Simulation summary

Zn<sub>2</sub>GaPN<sub>4</sub> (I-4), (100) surface plane, 6.7 Å thick layer / LDA (remark: doubtful: the cell's symmetry or starting geometry may have kept it from a lower structure) / calculated minimum vertical band gap: 0.434 eV
ordered Cs<sub>0.5</sub>Rb<sub>0.5</sub>YSe<sub>2</sub> (P-6m2), (11-20) surface plane, 6.3 Å thick layer / HSE06 / calculated minimum vertical band gap: 2.482 eV
BeCdO<sub>2</sub> (I-42d), (110) surface plane, 6.5 Å thick layer / HSE03 / calculated minimum vertical band gap: 3.247 eV
Na2PtSe2 (Cmc21), (100) surface, 7.4 Å film / HSE06 / calculated minimum vertical band gap: 1.535 eV
SrMg<sub>2</sub>As<sub>2</sub> (P-3m1), (11-20) surface plane, 8.8 Å thick layer / HISS / calculated minimum vertical band gap: 2.153 eV
Ag<sub>2</sub>GeS<sub>2</sub>Te (Imm2), (100) surface plane, 4.1 Å thick layer / HISS / calculated minimum vertical band gap: 2.683 eV
thortveitite-type Ca<sub>2</sub>As<sub>2</sub>O<sub>7</sub> / HSE06 / calculated minimum vertical band gap: 5.760 eV
KGeTe<sub>3</sub> (P-1), (001) surface plane, 19.6 Å thick layer / HSEsol+SOC / calculated minimum vertical band gap: 0.397 eV
AlB<sub>2</sub>P<sub>2</sub>As (C2) / HSE12s+SOC / calculated minimum vertical band gap: 1.312 eV
HgPo (P3<sub>1</sub>21), (10-10) surface plane, 13.3 Å thick layer / rev-vdW-DF2 / calculated minimum vertical band gap: 0.322 eV
Cu2SnCl6 (R-3) / HSEsol / calculated minimum vertical band gap: 2.265 eV
Ca<sub>2</sub>SiO<sub>4</sub> (C2/c), (001) surface plane, 11.9 Å thick layer / PBEsol / calculated minimum vertical band gap: 4.117 eV
PbSnSSe (P2<sub>1</sub>/m) / TM / calculated minimum vertical band gap: 0.581 eV
BaScAgS<sub>2</sub>Se (Cmcm), (110) surface plane, 11.5 Å thick layer / r²SCAN / calculated minimum vertical band gap: 1.911 eV
ordered Sn<sub>0.5</sub>Ge<sub>0.5</sub>S<sub>0.5</sub>Se<sub>0.5</sub> (P2<sub>1</sub>/m) / rev-vdW-DF2 / calculated minimum vertical band gap: 0.933 eV
KZnP, (11-20) film, about 8 Å thick, with Cs for the outermost K / HSE06 / calculated minimum vertical band gap: 1.962 eV
BaSrNCl (R3m), (11-20) surface, 11.8 Å film / HSE12s / calculated minimum vertical band gap: 1.635 eV
ordered PbS<sub>0.6</sub>Se<sub>0.4</sub> (I4/mmm) / vdW-DF2 / calculated minimum vertical band gap: 0.434 eV
LaNiSb (P6<sub>3</sub>/mmc), (11-20) surface plane, 6.5 Å thick layer / HSE06 (remark: doubtful: the run may have ended in a false, metastable or unconverged electronic or spin state) / calculated minimum vertical band gap: 0.532 eV
SrO<sub>2</sub> (Cmcm) / GW (G0W0 from r²SCAN) / calculated minimum vertical band gap: 5.653 eV
InPO<sub>4</sub> (I-4), (100) surface plane, 7.8 Å thick layer / HSE12s / calculated minimum vertical band gap: 5.570 eV
KLi2LuSb2 (P-3m1), (11-20) surface, 11.5 Å film / HSEsol / calculated minimum vertical band gap: 1.596 eV
YInSe3 (P21/m), (010) surface, 6.2 Å film / HSE12 / calculated minimum vertical band gap: 2.710 eV
ordered Ga<sub>0.5</sub>Al<sub>0.5</sub>Se<sub>0.5</sub>S<sub>0.5</sub> (P3m1), two-dimensional structure, 1L nanosheet / HSE06+D3 / calculated minimum vertical band gap: 3.488 eV / directionally averaged hole effective mass (harmonic mean): 0.268 mₑ